## triclinic Sr₃Si₂B₆O₁₆ (space group P-1), neutral V_Si defect, Si-rich regime
r2SCAN meta-GGA results
remark: ends as another defect, in which one B atom has moved into the empty site
defect formation energy: 11.6 eV

## 2H-copper aluminum dioxide, neutral V_Al defect, Al-rich regime
r2SCAN meta-GGA results
remark: ends as Cu on Al's site, 4.3 Å from a vacancy of Cu
defect formation energy: 7.7 eV

## cubic Li₄Al₃Ge₃O₁₂I (space group P-43n), neutral V_Al defect, Al-rich regime
r2SCAN meta-GGA results
remark: ends as another defect, in which one Li atom has moved into the empty site
defect formation energy: 11.6 eV

## rhombohedral Sr₆BiAl(BO₃)₆ (space group R-3), neutral V_Bi defect, Bi-rich regime
r2SCAN meta-GGA results
remark: ends as Sr on Bi's site beside a vacancy of Sr
defect formation energy: 6.0 eV

## Cu3V4S8 (space group Cm), neutral V vacancy, site 4b at 0.11 0.28 0.56, V-rich
r2SCAN meta-GGA results
remark: ends as Cu on V's site, 4.0 Å from a vacancy of Cu
defect formation energy: 3.1 eV

## spinel ZnCr₂Se₄, neutral V_Cr defect, Cr-rich regime
r2SCAN meta-GGA results
remark: ends as Zn on Cr's site, 4.4 Å from a vacancy of Zn
defect formation energy: 4.1 eV

## NiAs-type RhBi, neutral V_Bi defect, Bi-rich regime
r2SCAN meta-GGA results
remark: ends as Rh on Bi's site, 4.9 Å from a vacancy of Rh
defect formation energy: 2.1 eV

## Ti2AlC MAX phase (space group P63/mmc), neutral Ti vacancy, Ti-rich
r2SCAN meta-GGA results
remark: ends as Al on Ti's site beside a vacancy of Al
defect formation energy: 4.5 eV